Task: estimate the harmonic transition-state theory on optB88-vdW//rev-vdW-DF2 result for the reaction Cu(hfac)2* → Cu(CF3C(O)CC(CF3)O)(hfac)* + H* on Al-terminated θ-CuAl2(001) precovered with 3.8 C2H5 per nm² (1.83 nm² cell, hfac: hexafluoroacetylacetonate) (remark: the same calculation in rev-vdW-DF2 missed its lab check on clean surfaces' barriers; the barrier may be too high, as the path starts above the reactants' lowest state; the layer rearranges into a higher form than its reference, and a lower one may exist; may be too fast, as any rise to the separated fragments isn't counted).
Answer: common logarithm of the reaction probability per surface collision from the gas phase at 300 °C, layer blocking not included 0.0

Task: estimate the harmonic transition-state theory on RPBE//rev-vdW-DF2 result for the reaction Ru(CH2CHCHCH2)(PhEt)* → Ru(CH2CHCHCH2)* + PhEt* on Ru(0001) precovered with 3.8 NH per nm² (1.59 nm² cell, PhEt: ethylbenzene) (remark: may be too fast, as any rise to the separated fragments isn't counted).
Answer: common logarithm of the reaction probability per surface collision from the gas phase at 300 °C, layer blocking not included -14.4